crystal; case; theory; remark; result
unsupported (-111) nanosheet comprising 5 cationic layers of m-Hf0.5Zr0.5O2 (P21/c); 44 Å² in-plane cell with alternate Hf and Zr layers, 4 O removed and 4 NH substituted at each of the two surfaces; r²SCAN+rVV10; "not checked against measurements; sensitive to the arrangement of H; the k-mesh can miss a band edge"; electron affinity (from the bulk band edge, mean of both faces) 0.70 eV
unsupported (101) nanosheet comprising 8 cationic layers of orthorhombic Pca21-HfO2; polar axis along c, under -1.5% biaxial strain, clean surfaces; one-shot HSE06 on r²SCAN+rVV10 orbitals and geometries; "not checked against measurements; it may have no barrier to the lower form; only metastable; the k-mesh can miss a band edge"; "electron affinity (from the bulk band edge, polarization's positive face) -0.05 eV; electron affinity (from the bulk band edge, polarization's negative face) 2.82 eV"